Calculated properties

- an isolated pair of neutral He and Si atoms, lowest electronic state found: scalar-relativistic r2SCAN energy gap between the two lowest electronic configurations found at 0.05 Å 0.99 eV, energy gap between the two lowest electronic configurations found at 2.2 Å 0.63 eV, energy gap between the two lowest electronic configurations found at 2.4 Å 0.39 eV, energy gap between the two lowest electronic configurations found at 2.6 Å 0.24 eV
- gaseous WCl5(NH2), name: amidopentachlorotungsten: ωB97M-V//ωB97X-D3(BJ) (remark: not checked against measurements; far from the other functionals) EA_v 3.75 eV, electron affinity (adiabatic) 4.04 eV, anion vertical electron detachment energy (VEDE) 4.23 eV
- monoclinic hafnium oxide (P2₁/c, no. 14), Mn-on-Hf substitution (Mn_Hf), charge +2, spin 5/2, about C1 symmetry, nucleus: O with 1 Mn at 2.01 Å and 3 Hf at 2.21 to 2.58 Å, 2.01 Å from the atom with the most spin: HSE06 site-projected net spin of p character (PAW sphere) 0.068 electrons
- gas-phase reaction Si(CH3)3(N(CH3)2) + Si(O)(OSiH3)3 → Si(CH3)3(N(CH2)(CH3)) + Si(OH)(OSiH3)3, second reactant: a molecular model of a non-bridging oxygen, which is an Si-O radical; surface modeled: silica: r2SCAN-D4//ωB97X-D3(BJ) (remark: not checked against measurements) molar reaction enthalpy ΔrH at T = 298 K -130.1 kJ/mol
- the reaction C2H5* → CH3* + CH2* on Al-terminated Al3Ti(110): optB88-vdW//rev-vdW-DF2 (remark: the same calculation in rev-vdW-DF2 missed its lab check) intrinsic activation energy of the surface step, from the adsorbed reactant 1.68 eV
- Si(111), with one H on each top Si atom, band of the antisymmetric Hf-N stretch of N bonded to two C and Hf (mixed with the rock of CH3 bonded to C; skeletal bend at N bonded to two C and Hf; one mode per cell) at the reacting site after the step Si-H* + Hf(NEtMe)4 → Si-Hf(NEtMe)3* + HNEtMe, 1.2 nm² cell: rev-vdW-DF2 (remark: the product may have lower forms) ω_harm 567 1/cm
- beta-silicon nitride (P6₃/m, no. 176), native N interstitial (Nᵢ), μ_tot(q = -2) = 1 μB, μ_tot(q = -3) = 0 μB, q = -3 in a metastable atomic configuration: HSE06 (remark: one charge is never the lowest (negative U); such values missed their lab check) reorganisation energy λ for q = -2, starting at the q = -3 equilibrium geometry 1.27 eV, HR factor, q = -2, starting at the q = -3 geometry 19, effective phonon energy ħΩ in charge state -2, along the -2/-3 configuration coordinate 61 meV, reorganisation energy λ for q = -3, starting at the q = -2 equilibrium geometry 1.40 eV, HR factor, q = -3, starting at the q = -2 geometry 20, effective phonon energy ħΩ in charge state -3, along the -2/-3 configuration coordinate 63 meV
- product complex of the gas-phase reaction Hf(N(CH3)2)3Cp + SiH3OH → Hf(N(CH3)2)2(OSiH3)Cp + HN(CH3)2, singlet; second reactant: a molecular model of a lone silanol, in its smallest model; surface modeled: silica: ωB97M-V//ωB97X-D3(BJ) (remark: not checked against measurements) enthalpy relative to the separated reactants at 298 K -141.1 kJ/mol
- acid ionization [Ni(C₂O₄)(H₂O)₄](aq) ⇌ H⁺(aq) + [Ni(C₂O₄)(OH)(H₂O)₃]⁻(aq), ligand, in any protonation state: oxalate: ωB97M-V/C-PCM//B3LYP-D4 with no outer waters and a literature proton hydration energy (remark: the same calculation in ωB97M-V/SMD missed its lab check) −log Ka at 25 °C 12.7
- aqueous cleavage of the Si-O bond of SiF3-OB(OH)3⁻ (a cluster model of borosilicate glass) by F⁻, 3 extra explicit H2O, [etchant] = 1 M, associative pathway: r2SCAN-D4/SMD//B3LYP-D4 (remark: this method missed its lab check; continuum solvation is poor at so high a charge) ΔG‡(25 °C, largest rise from reactants or any earlier minimum) 35.1 kJ/mol, log10 of the reaction rate per bond in 1/s from the Eyring equation at 25 °C with 1 M etchant 6.6
- Σ9 (771)/(5̄5̄7) asymmetrical [11̄0] tilt grain boundary in fcc rhodium: r2SCAN + Landauer transport (remark: this method missed its lab check) specific resistance (resistance × area) 0.416 fΩ m², mean electron reflection probability for incidence from the (771) grain 49.5 %, mean electron reflection probability for incidence from the (5̄5̄7) grain 47.8 %, ballistic Landauer conductance per unit area 1.169 ×10¹⁵ S/m²
- near-interface regular Ga–O bond, a-HfO₂ on a-InGa₃Zn₂O₈, 2.2 Å into the amorphous InGa3Zn2O8 from interface 1, total charge 0, reaction: Ga-O + H2O → Ga-OH + H-O: r2SCAN + transition-state theory with a kT/h prefactor (remark: one path at one site in one model; may include a change elsewhere in the stack; not checked against measurements) log10(kf/s⁻¹) with zero-point energy correction at 125 °C 5.9, log10(kf/s⁻¹) with zero-point energy correction at 400 °C 9.0, base-10 logarithm of the reverse rate constant (s⁻¹) including zero-point energy at 125 °C 6.2, base-10 logarithm of the reverse rate constant (s⁻¹) including zero-point energy at 400 °C 9.2